First-principles data

RbFeCl4 (space group #62) / r²SCAN+U+rVV10 / magnetic moment 0.00 μ_B/atom
triclinic C<sub>34</sub>H<sub>35</sub>N<sub>3</sub>O<sub>2</sub> (space group P1, no. 1) / r²SCAN+rVV10 / electron band mass 12.00 m_e
monoclinic Pu<sub>2</sub>NI<sub>3</sub> (space group C2/m, no. 12) / r²SCAN+rVV10 / nearest-neighbour bond length d(Pu–N) 2.28 Å / nearest-neighbour bond length d(Pu–I) 3.14 Å
trigonal CsLiUI<sub>6</sub> (space group P-31c, no. 163) / r²SCAN+U / modulus of the U atomic spin moment with SO coupling 1.98 μ_B
cubic YCu<sub>3</sub>Pd<sub>4</sub>O<sub>12</sub> (space group Im-3, no. 204) / r2SCAN / mean combined spin moment of each Cu atom and the polarization it induces 1.05 μ_B
tetragonal DyFeSi (space group P4/nmm, no. 129) / r2SCAN / single-crystal elastic constant C11 155 GPa / single-crystal elastic constant C12 53.0 GPa / single-crystal elastic constant C13 76.6 GPa / single-crystal elastic constant C33 131 GPa / single-crystal elastic constant C44 49.8 GPa / single-crystal elastic constant C66 84.6 GPa
rhombohedral SrCr<sub>6</sub>S<sub>8</sub> (space group R-3, no. 148) / r2SCAN / EFG tensor eigenvalue V<sub>zz</sub> for Sr -6.42 ×10²¹ V/m² / asymmetry parameter of the electric field gradient at Sr 0.22 / magnitude of e²qQ/h at the Sr site 47.4 MHz / frequency of the uppermost Sr NQR line 7.86 MHz / EFG tensor eigenvalue V<sub>zz</sub> for Cr 1.80 ×10²¹ V/m² / asymmetry parameter of the electric field gradient at Cr 0.97
triclinic RuW<sub>2</sub>Te<sub>4</sub> (space group P1, no. 1) / r²SCAN+rVV10 / modulus of rigidity 26.5 GPa / elastic modulus 67.0 GPa / ν 0.27 / crystallographic density D<sub>x</sub> 9.18 g/cc / hydrostatic bulk modulus 47.4 GPa / universal anisotropy index (5G_V/G<sub>R</sub> + K<sub>V</sub>/K<sub>R</sub> − 6) 2.3